The (001) surface of Cs3H2F (space group No. 71) (6.5 Å film) was studied in PBEsol, where its E_vac − E_VBM equals 2.80 eV.
The (11-20) surface of Ru2Ni3Cu2 (space group No. 160) (6.4 Å film) was studied in r2SCAN, where its magnetic moment equals 0.32 μB/atom.
Cd substituting for Zn (site 3 of 3) in Zn7Al (space group P-6m2) (1 in 21) was studied in HSE06 (remark: doubtful: it includes the strain energy of another functional's geometry), where its substitution energy equals 0.25 eV.
A Ge dopant on a P site in CsNaPH (space group No. 156) (16.7% Ge) was studied in r2SCAN, where its net spin magnetisation per cell equals 1 μ_B and its maximum site-projected spin moment equals 0.062 μ_B.
Ni8ZnSi2 (space group Immm) was studied in MACE-MPA-0 (machine-learned potential), where its ΔE_f equals -0.33 eV/atom.
The neutral Ga vacancy (site 3 of 4) in InGa4NAs4 (space group No. 8) (30-atom cell, from the pure elements) was studied in LDA (remark: doubtful: it includes the strain energy of another functional's geometry), where its E_form equals 3.23 eV.
Within MACE-MPA-0 (machine-learned potential), a N dopant on an O site (6-fold site) in Ca4O3F2 (space group No. 12) (1 in 9) is found to have a substitution energy of 5.39 eV.
The (100) surface of Mo2Rh2Pt5 (space group C2/m) (12.4 Å film) was studied in r2SCAN+SOC (remark: doubtful: it includes the strain energy of another functional's geometry), where its γ_surf equals 2.31 J m-2.
Within optB88-vdW, the (010) surface of Sr8MgIn2 (space group No. 71) (9.6 Å film) (remark: doubtful: it includes the strain energy of another functional's geometry) is found to have a γ_surf of 0.50 J m-2.
A Sb dopant on a Ge site in BaNiGe (space group No. 62) (1 in 8) was studied in HSE06, where its substitution energy equals -0.79 eV.
The neutral As vacancy in LiMnAs (space group No. 129) (24-atom cell) was studied in LAK (remark: doubtful: a missing or small moment may come from starting with too little spin, or none), where its net spin magnetisation per cell equals 0.001 μ_B.
SbNbSe4 (space group No. 12) was studied in r2SCAN+D3(BJ), where its mean interlayer spacing ⟨d⟩ equals 6.157 Å.
Within r2SCAN, BaCa2RuFe2O9 (space group P3m1) is found to have a ΔE_f of -2.15 eV/atom.
Within mBEEF, a Mn dopant on a Co site (next to 4 Co and 4 Ir) in IrCo2Ga (space group No. 216) (25% Mn) is found to have a mean density of states in a window of roughly ±0.4 eV centred on E_F of 0.452 states/eV per atom, a spin polarisation in the vicinity of the Fermi level of -19.08 %, a net spin magnetisation per cell of 9.349 μ_B and a maximum site-projected spin moment of 3.606 μ_B.
The neutral S vacancy (site 1 of 7) in NbW3S7Te (space group No. 156) (36-atom cell) was studied in BEEF-vdW, where its mean density of states in a window of roughly ±0.4 eV centred on E_F equals 0.255 states/eV per atom.
Within HSE06, ordered Sr0.5Ca0.5Ni2Sn (space group No. 187) is found to have a mean density of states in a window of roughly ±0.4 eV centred on E_F of 0.467 states/eV per atom.
Within PET-OMat-S+D3(BJ) (machine-learned potential), ordered CuInTe0.75Se0.25S (space group No. 1) is found to have a ΔE_f of -0.35 eV/atom.
Within r2SCAN, a Hf dopant on a Ta site (site 3 of 3) in Ta5Ru3 (space group No. 123) (1 in 20) is found to have a substitution energy of -0.59 eV.
The (10-10) surface of Ag3Cu (space group No. 194) (9.7 Å film) was studied in EAM (force field), where its γ_surf equals 0.96 J m-2.
The (010) surface of MnFe2Co3 (space group Cmmm) (8.0 Å film) was studied in r2SCAN, where its mean density of states in a window of roughly ±0.2 eV centred on E_F equals 0.615 states/eV per atom, its spin polarisation in the vicinity of the Fermi level equals -45.60 % and its maximum site-projected spin moment equals 3.605 μ_B.
The (101) surface of Ca5Ag4Zn (space group No. 123) (14.3 Å film) was studied in HSEsol, where its calculated energy band gap equals 0.00 eV.
Within LDA, the (11-20) surface of CdZn4SeTe4 (space group R3m) (4.3 Å film) is found to have an E_vac − E_VBM of 5.64 eV.
A vanadium dopant on an Y site in CaY2O4 (space group No. 227) (1 in 16) was studied in HSE06+SOC (remark: doubtful), where its calculated largest gap near E_F equals 3.362 eV.
Within EAM (force field), the (100) surface of Ta8W (space group I4/mmm) (9.8 Å film) is found to have a γ_surf of 2.38 J m-2.
Within PBEsol+DMFT, the (10-10) surface of V2CrB6 (space group No. 191) (4.4 Å film) is found to have a calculated energy band gap of 0.00 eV.
Mg2InBi (space group No. 59) was studied in PET-OMAD-S (machine-learned potential), where its average volume per atom equals 24.6 Å³/atom.
The (001) surface of Mg2PdSn2 (space group No. 141) (9.8 Å film) was studied in PET-OMAD-S (machine-learned potential), where its γ_surf equals 0.71 J m-2.
Within SevenNet-0 (machine-learned potential), a Si dopant on a C site (site 1 of 2) in Hf8C4N (space group No. 166) (1 in 8) is found to have a substitution energy of 2.30 eV.
Within SevenNet-0 (machine-learned potential), TaCo2Ni (space group I-4m2) is found to have a ΔE_f of -0.24 eV/atom.
A neutral Al-on-As antisite (site 2 of 4) in In5AlAs4Sb2 (space group No. 1) (24-atom cell) was studied in PBEsol+D3(BJ), where its calculated E_LUMO − E_HOMO equals 0.000 eV.
Within PET-OMat-S (machine-learned potential), a Zr dopant on a Sc site in Sc2NbSi2 (space group No. 127) (1 in 12) is found to have a substitution energy of -0.51 eV.
A Si dopant on an Al site (3-fold site) in Ga2AlN2As (space group No. 156) (1 in 6) was studied in r2SCAN+D4, where its substitution energy equals 3.19 eV.